hydroxylated hexagonal La2O3(0001), with 10.0 OH per nm², band of the bend of OH bonded to Hf and two La (the higher in wavenumber of 2 such; one mode per cell) at the reacting site after the step O-H* + O-HfCl3* → (O)2HfCl2* + HCl (earlier: HfCl4 binds at O-H and loses Cl as HCl), 1.2 nm² cell
functional: r²SCAN+rVV10
remark: not checked against measurements; one of several forms of this termination; the product may have lower forms
IIR per cell (E ⊥ surface): 55 km/mol

amorphous SiO2 slab bearing 4.1 OH per square nanometer of surface, band of the Si-O stretch of OH bonded to Si (mixed with the bend of OH bonded to Si; motion of the slab's own bonds; the higher in wavenumber of 2 such; one mode per cell) at the reacting site before the step O-H* + O-SiH3* → (O)2SiH2* + H2 (earlier: SiH3(NiPr2) binds at O-H and loses NiPr2 as HNiPr2), 1.5 nm² cell
functional: PBEsol
remark: not checked against measurements; one small patch, and a learned potential made the glass; rough, from few k-points
IR intensity per cell summed over both in-plane directions: 8.3 km/mol

clean (110) surface of molybdenum, band of the C-H stretch of CH bonded to two C and three Mo (the lower in wavenumber of 2 such; one mode per cell) at the reacting site after the step Pt(MeCp)Me3 → Pt(MeCp)Me2* + Me*, 1.1 nm² cell
functional: r²SCAN+rVV10
remark: not checked against measurements; other bonds also changed, which the equation doesn't show; the product may have lower forms
IIR per cell (E ⊥ surface): 0.1 km/mol

AlN(10-10) passivated with one OH group on every outermost Al and one H atom on every outermost N, band of the O-H stretch of weakly hydrogen-bonded OH bonded to Al (one mode per cell) at the reacting site after the step O-H* + HfCl4 → O-HfCl3* + HCl, 0.9 nm² cell
functional: HSE06-D3(BJ)
remark: not checked against measurements; this method's intensities are noisy here, and weak ones by twofold or more; the product may have lower forms
IIR per cell (E ⊥ surface): 8.5 km/mol

amorphous InGaZnO4 slab bearing 6.9 OH per square nanometer of surface, band of the symmetric N-C stretch of CH2 bonded to C and N (mixed with the C-C stretch of CH3 bonded to C; rock of CH3 bonded to C; the higher in wavenumber of 2 such; one mode per cell) at the reacting site before the step O-H* + O-SiH2(NEt2)* → (O)2SiH2* + HNEt2 (earlier: SiH2(NEt2)2 binds at O-H and loses NEt2 as HNEt2), 1.2 nm² cell
functional: PBEsol
remark: not checked against measurements; one small patch, and a learned potential made the glass; rough, from few k-points
IR intensity per cell summed over both in-plane directions: 32 km/mol

β-Si3N4(0001) (NH2: 6.0 nm⁻², NH: 6.0 nm⁻²), band of the rock of NH2 bonded to Si (the higher in wavenumber of 2 such; 3 modes per cell) at the reacting site after the step N-H* + HfI4 → N-HfI3* + HI, 1.5 nm² cell
functional: PBEsol
remark: not checked against measurements; the product may have lower forms
IIR per cell (E ⊥ surface): 9.7 km/mol

hydroxylated monoclinic HfO2(-111) slab carrying 2.3 bridging and 2.3 terminal OH groups per square nanometer, band of the antisymmetric C-H stretch of CH3 bonded to In (4 modes per cell) at the reacting site after the step O-H* + InMe3 → O-InMe2* + CH4, 1.3 nm² cell
functional: rev-vdW-DF2
remark: not checked against measurements; the product may have lower forms
IIR per cell (E ⊥ surface): 11 km/mol

dimerized Si(100) slab (2×1 reconstruction, one terminal H per dimer atom), band of the rock of CH3 bonded to C (mixed with the C-C stretch of CH3 bonded to C; rock of CH3 bonded to N; the lower in wavenumber of 2 such; 3 modes per cell) at the reacting site after the step Si-H* + Hf(NEtMe)4 → Si-Hf(NEtMe)3* + HNEtMe, 1.2 nm² cell
functional: PBEsol
remark: not checked against measurements; the product may have lower forms; rough, from few k-points
IR intensity per cell summed over both in-plane directions: 3.8 km/mol